DFT (r2SCAN) run on silver indium sulfide (R-3m, #166), neutral In vacancy finished: change of the net moment by a vacancy = 0.00 μB